First-principles data

Ni_2 adsorbed on F-covered α-cristobalite SiO₂(101) (4.9 F/nm²), lowest-energy isomer identified, without surface reaction
functional: PBEsol
remark: the same calculation in r2SCAN+rVV10 missed its lab check; rests on an intact structure that is metastable against reacting with the surface; the flat form isn't level
ΔE per atom relative to bulk metal: 3.53 eV
Eb = (E_slab + n E_atom − E_cluster/slab)/n: 1.93 eV

wurtzite GaN doped with Zr (18.8% of cation sites), charge-compensated by cation vacancies (6.25% of cation sites), single-domain, fully relaxed Ga₃₆Zr₉N₄₈ supercell, one special quasi-random structure
functional: r2SCAN+rVV10
frozen-ion piezoelectric constant e33: -0.81 C/m²
e33 − e33^(0), with e33^(0) the clamped-ion term: 1.45 C/m²
clamped-ion C33: 403 GPa

gaseous ZrCl3(dmp)⁺, doublet, cation of: trichloro(3-dimethylaminopropyl)zirconium
functional: ωB97X-D3(BJ)
maximum Hirshfeld spin population ρs(Cl): 0.04
Hirshfeld spin population on the 3-dimethylaminopropyl ligand: 0.83

the gas-phase dissociative ionization e⁻ + Ir(acac)(cod) → Ir(cod)⁺ + acac + 2 e⁻, acac: acetylacetonato, cod: 1,5-cyclooctadiene
functional: PBE0-D3(BJ)//ωB97X-D3(BJ)
remark: not checked against measurements
0 K thermochemical threshold energy: 10.84 eV

amorphous WO₃ with an OH density of 4.1 nm⁻², as a model of native W oxide, reaction O-H* + Ru(EtCp)2 → O-Ru(EtCp)* + EtCpH (Ru(EtCp)2 = bis(ethylcyclopentadienyl)ruthenium) at a full inhibitor layer of bis(dimethylamino)dimethylsilane (bound by SiMe2(NMe2)2 + 2 H* → SiC4H13N* + C2H7N; 2.0 per nm²), less one molecule per cell,, in-plane cell area 1.46 nm²
functional: rev-vdW-DF2//r2SCAN+rVV10
remark: not checked against measurements; from a constrained structure, not a true saddle; one patch of a glass that a learned potential made
transition-state level, with the zero of energy at the separated reactants: 0.96 eV
activation barrier relative to the adsorbed state: 1.97 eV
ΔETS, inhibited minus uninhibited surface, each at its best site: 0.96 eV

Ge (germanium) (#227), Ge-site P at the (111) ISF, q = 0, including its carrier, as in heavily doped material
functional: PBEsol on rescaled r2SCAN geometries (VASP)
remark: not checked against measurements
E_seg at the site nearest the fault plane, negative for binding: -0.031 eV

the Σ9 (5 5 11)/(1 1 13)[1-10] asymmetric tilt grain boundary in fcc Rh
functional: RPBE
remark: not checked against measurements; may depend on the cell's size
work of separation (W_sep): 3.34 J m-2

CoCp2 adsorbed on hydroxylated wurtzite ZnO(10-10), with 3.0 terminal OH, 3.0 bridging OH and 3.0 H2O per nm², molecular adsorption, coverage 0.75 nm⁻²
functional: rev-vdW-DF2//r2SCAN+rVV10
remark: not checked against measurements; the gap nearly closes, so it's sensitive to the cell and method
adsorption energy (negative if bound): -0.76 eV